First-principles data

| compound | system | method | remark | formation enthalpy [eV] |
|---|---|---|---|---|
| NbSe2 | neutral vacancy on the Nb sublattice in a sheet, 36-atom cell, Se-rich | PBE | doubtful: it includes the strain energy of another functional's geometry | 2.11 |